| formula | space group | system | theory | computed smallest direct gap [eV] |
|---|---|---|---|---|
| YAgSe2 | C2/m | +3% (100) biaxial strain | GLLB-SC | 3.131 |